DFT results

Calculations on a neutral Sn interstitial in ZrSn4S10 [P-3m1] (45-atom cell) with PBE+D3(BJ) yield a maximum spin magnetic moment on a single atom of 0.001 μB.
With PBE+D3(BJ), we obtain for a two-dimensional crystal of 2H-WSSe (1L) (remark: doubtful) an electron band mass of 0.69 mₑ.